Calculations on Zn diffusion along the Σ11 symmetric tilt grain boundary of fcc Ir with boundary plane (113) and tilt axis [1$\bar{1}$0] with RPBE (remark: the same calculation in r2SCAN missed its lab check) yield a diffusion activation energy along [1$\bar{1}$0], including any defect formation of 2.49 eV, a diffusion activation energy along [33$\bar{2}$], including any defect formation of 3.45 eV, an activation energy in the easiest direction minus the bulk value of -1.38 eV and an effective boundary activation energy with segregation, Q$_{gb}$ + E$_{seg}$, minus the bulk activation energy (lowest-Q direction) of -1.61 eV.

Calculations on the complex formed by a substitutional germanium dopant and a substitutional selenium dopant in c-Si (overall spin moment 0 μB when the defect charge is +2, 1 μB when it is +1) with DD-r2SCAN (remark: such barriers missed their lab check, and real ones can be far lower) yield a classical h⁺ capture barrier (CCD curve crossing, q$_{initial}$ = +1) of 1.89 eV and a Marcus barrier for valence-band hole capture by the +1 charge state of 1.79 eV.

With LDA on r2SCAN+rVV10 geometries, we obtain for a polar orthorhombic Hf$_{0.5}$Zr$_{0.5}$O$_{2}$(001) thin film (space group Pca2_1) with silicon-terminated CoSi$_{2}$(001) top and bottom electrodes shorted together (8 cation planes thick, ordered alloy, fluorite-type CoSi2 strained to fit the film, abrupt single-domain model, polarization counted from cubic fluorite, with 1/2 H added for each outermost cation at its top interface, polarized toward the top interface) (remark: not checked against measurements; the electrode is strained by up to 5.1%; includes any change in the interface's reconstruction) a change in total energy upon H addition to the stoichiometric interface, vs. H$_{2}$ at 0 K, uncorrected of 0.22 eV per H added.

Calculations on the reaction Al(CH$_{3}$CH(CH$_{2}$)CH$_{3}$)2(CH$_{2}$CHCH$_{2}$)* → Al(CH$_{3}$CH(CH$_{2}$)CH$_{3}$)(CH$_{2}$CHCH$_{2}$)* + CH$_{3}$CH(CH$_{2}$)CH$_{3}$* on Al-terminated Ni$_{2}$Al$_{3}$(10$\bar{1}$1) with RPBE//rev-vdW-DF2 (remark: the barrier may be too low, as DFT didn't follow the whole path) yield an E$_{TS}$ − E$_{IS}$, with the adsorbed reactant as initial state of 0.39 eV and a TS energy vs. gas-phase reactant of -0.40 eV.